Computed values

GFN1-xTB (tight binding) run on ordered InP0.4As0.6 [Imm2], +2% biaxial strain in the (010) plane finished: strain energy per atom = 5.927 meV atom⁻¹, ⟨σ∥⟩ (tension positive) = 1.755 GPa
DFT (PBEsol) run on delta-titanium mononitride finished: incompressibility = 304 GPa [experiment: bulk modulus 325 GPa (cubic)]